Calculated properties

At the HISS level, an unsaturated bond on a Ge atom bonded to three other Ge atoms, close to the interface of HfO2 on Ge(001) (0.7 Å into the Ge from interface 2, the lower (001) face of Ge against HfO2, total charge +1, reaction: Ge-H + H in a bond of the channel → bare Ge + H2) (remark: one path at one site in one model; an end point may not be fully relaxed; may include a change elsewhere in the stack; more than one step, with one saddle converged; not checked against measurements) shows an ETS − [E(DB⁰) + E(H2, gas) + E(h⁺ at Ge VBM)] of 0.82 eV.
At the HISS level, a Si dangling bond (backed by two O and one Ge) near the interface of SiO2 on Ge(001) (1.1 Å into the amorphous SiO2 from interface 2, total charge +1, reaction: Si-H + H on an anion → bare Si + H2) (remark: one path at one site in one model; the bonds that change differ from those named; the same calculation in HSE06 missed its lab check) shows an ETS − [E(DB⁰) + E(H2, gas) + E(h⁺ at Ge VBM)] of -0.07 eV and an EFS relative to isolated DB⁰ + H2(g) + h⁺ at the Ge VBM of -1.38 eV.